Simulation summary

- Mn2V3O8 (C2/m): HSE06 calculated Eg 2.50 eV
- HoCu4Al8 (I4/mmm, no. 139): r²SCAN (remark: 4f levels left out) calculated Eg 0.00 eV
- orthorhombic silicon diselenide (Ibam, no. 72): evGW0 calculated Eg 3.39 eV [lab value: SiSe2 (phase not stated): band gap = 2.4 eV]
- Sr6Y2Al4O15 (P2/c): HSE06 calculated Eg 5.82 eV
- CuMn5Te8 (F-43m, no. 216): r²SCAN+rVV10 calculated Eg 0.00 eV
- Ni5SiO4(BO3)2 (Pnma): r²SCAN+U calculated Eg 3.27 eV
- La2Ru (Pnma, no. 62): r²SCAN calculated Eg 0.00 eV
- BaTa6O16 (Amm2): HSE06 calculated Eg 3.72 eV